First-principles data

According to r2SCAN+rVV10, K2Hg3Si2S8 (space group C2) has a mean atoms-in-molecules (AIM) basin volume for K of 20.6 Å^3, a mean atoms-in-molecules (AIM) basin volume for Hg of 24.4 Å^3, a mean atoms-in-molecules (AIM) basin volume for Si of 5.7 Å^3 and a mean atoms-in-molecules (AIM) basin volume for S of 30.5 Å^3.
At the r2SCAN level, hexagonal Nb2Ni12P7 (space group #174) shows a mean atoms-in-molecules (AIM) basin volume for Nb of 13.3 Å^3, a mean atoms-in-molecules (AIM) basin volume for Ni of 9.9 Å^3 and a mean atoms-in-molecules (AIM) basin volume for P of 13.5 Å^3.
At the r2SCAN+U level, tetragonal NaMn2AcF8 (space group #82) shows a number of 2p electrons per fluorine atom in filled states of 5.6 and a F 2p-band center vs. VBM (occupied states) of -3.34 eV.
At the r2SCAN level, tetragonal CaTiN2 (space group #129) shows a basal-plane hole effective mass of 0.43 mₑ and a hole mass parallel to the c-axis of 1.7 mₑ.
At the r2SCAN level, orthorhombic PuRuB2 (space group #62) shows a shear elastic modulus of 118 GPa, a modulus of elasticity in tension of 295 GPa, a Poisson's ratio ν of 0.25, a ρ of 12.2 g/cm3, a B of 195 GPa and a universal anisotropy index (5G_V/GR + KV/KR − 6) of 0.15.
At the r2SCAN + spin-orbit coupling level, triclinic C28H22N8O6 (space group #2) shows a spin splitting of the valence band of 0.00 meV, a VB spin-splitting coefficient α of 0.00 eV Å, a spin splitting of the conduction band of 0.00 meV and a spin-splitting coefficient α for conduction electrons of 0.00 eV Å.
At the HSE06 level, LiNiO2 (space group C2/m) shows a max. abs. magnetic moment per Ni atom (within atomic spheres) of 0.89 μB and a max. abs. magnetic moment per O atom (within atomic spheres) of 0.12 μB.
According to r2SCAN, MoCrMn4 (space group F-43m) has a density of states at the Fermi energy of 0.70 per eV per atom.
According to r2SCAN, triclinic Cs2H2SiP4O14 (space group #2) has a number of 3p electrons per phosphorus atom in filled states of 1.1, a P 3p-band center vs. VBM (occupied states) of -5.70 eV, a number of 2p electrons per oxygen atom in filled states of 5.0 and an O 2p-band center vs. VBM (occupied states) of -3.11 eV.
According to HSE06, tetragonal DyYN2 (space group #123) (remark: 4f levels left out) has a calculated band-gap energy of 0.97 eV.
At the r2SCAN+rVV10 level, orthorhombic AgBiNiTe3 (space group #62) shows an Ag 4d projected DOS at the Fermi level (states/eV per Ag atom) of 0.057, a Bi 6s projected DOS at the Fermi level (states/eV per Bi atom) of 0.005, a Bi 6p projected DOS at the Fermi level (states/eV per Bi atom) of 0.27, a Ni 3d projected DOS at the Fermi level (states/eV per Ni atom) of 0.21, a Te 5s projected DOS at the Fermi level (states/eV per Te atom) of 0.016 and a Te 5p projected DOS at the Fermi level (states/eV per Te atom) of 0.21.
At the r2SCAN+rVV10 level, tetragonal K5CuPoO2 (space group #123) shows an average Bader charge of K of 0.77 e, an average Bader charge of Cu of 0.26 e, an average Bader charge of Po of -1.47 e and an average Bader charge of O of -1.33 e.